clean W(110), surface W atom (bonded to H and 10 W, and to B of the adsorbate; level with the adsorbate-free surface's top heavy atom; one of 2 alike) beside reacted B2H6 (split into BH3 (on W), BH2 (on W) and H (on W)), surface coverage 0.88 nm⁻²
functional: r²SCAN on r²SCAN+rVV10 geometries
remark: other products may be lower
W Bader charge (ground state): 0.17 e
Bader atomic charge q(W) in the core-hole final state, hole charge counted: -0.45 e
range of initial-state W 4f7/2 core-level shifts among like atoms (max − min): 0.18 eV